Computed values

According to HSE12s, monoclinic Ba2Au6AgZn (010) (space group C2/m) (13.8 Å thin film) has an E_vac − EF of 3.92 eV.

At the DFT (PBEsol) level, tetragonal Zr2Ti2CrN5 (110) (space group I4/mmm) (6.6 Å thin film) shows an E_vac − EF of 2.78 eV.

At the optB86b-vdW level, the (001) face of orthorhombic MgB4 (magnesium tetraboride) (space group Pnma) (11.1 Å thin film) shows an E_vac − EF of 3.89 eV.

According to HSE12s, monoclinic ScZr2Au6 (100) (space group C2/m) (4.3 Å thin film) has an E_vac − EF of 3.54 eV.

At the r²SCAN+D3(BJ) level, an isolated sheet of monoclinic TaCoTe2 (space group P21/c) (thickness of 2 layers) shows an E_vac − EF of 4.49 eV.

According to TASK, the (001) surface of ScZr4N4 (space group I4/m) (9.1 Å film) has an E_vac − EF of 1.91 eV.

At the HSE06 hybrid DFT level, hexagonal RhAl6Ge2 (10-10) (space group P-62m) (5.8 Å thin film) shows an E_vac − EF of 4.03 eV.

At the DFT (PBEsol) level, tetragonal ScMnGe (001) (space group I4/mmm) (20.1 Å thin film) shows an E_vac − EF of 3.36 eV.

At the r2SCAN meta-GGA level, a slab cut parallel to the (10-10) plane of Sc3Ru2Ir (film thickness ~8 Å, {211}-oriented with respect to the parent cubic axes, Pt in place of the outermost Ir) shows an E_vac − EF of 3.62 eV.

According to DFT (PBEsol), tetragonal MoRh (110) (space group P4/mmm) (9.6 Å thin film) has an E_vac − EF of 4.58 eV.

According to r²SCAN+SOC, tetragonal ZrIn3 (100) (space group I4/mmm) (4.2 Å thin film) has an E_vac − EF of 3.96 eV.

According to TM, the (10-11) surface of Pd2Ni2Zn3 (space group R-3m) (3.5 Å film) has an E_vac − EF of 4.36 eV.

At the HISS level, a (111) film of Ir3Rh (about 9 Å thick, with Zr for the outermost Rh) shows an E_vac − EF of 4.89 eV.

According to DFT (PBEsol), a (100) film of Zn2InAl2 (about 10 Å thick (on the ordered crystal's own axes)) has an E_vac − EF of 4.44 eV.

According to DFT (PBEsol), rhombohedral RhCo4 (10-11) (space group R-3m) (4.4 Å thin film) has an E_vac − EF of 4.76 eV.

According to r2SCAN meta-GGA, a slab cut parallel to the (110) plane of TiRu2Si (thickness ~15 Å, Pb replacing the outermost Si atoms) has an E_vac − EF of 4.14 eV.